Simulation summary

HSE06 on r2SCAN geometries run on amorphous Ga-Zn oxide (Ga:Zn = 1:1), O atom (neighbours Ga at 1.83 Å (which has 4 O), Ga at 1.85 Å (3 O), Zn at 1.99 Å (4 O); 3.44 Å from the defect) at an O vacancy holding one H (charge -1; as H on metal; the missing O was bonded to 2 Ga and 1 Zn; nearest metals Ga at 1.4 Å, Ga at 2.0 Å, Zn at 2.0 Å, Ga at 3.3 Å and Ga at 3.5 Å) (remark: such values missed their lab check; a learned potential made the glass; metals trap two of the electrons; includes a lasting rearrangement of the glass) finished: ¹⁷O NMR quadrupolar coupling parameter C_Q = 4.06 MHz, EFG tensor asymmetry = 0.15